Calculated properties

With DFT-PBEsol, we obtain for C diffusion along the coincidence interface of Rh(111) with TiN(001) (16:11 heterointerface supercell, azimuthal angle 4.3°, misfit strain of 2.4% and -0.8% accommodated in TiN) (remark: the same calculation in r2SCAN missed its lab check; an idealized interface) an energy of the substitutional C above the most stable state of C there of 1.44 eV and an energy of the interstitial C above the most stable state of C there of 0.00 eV.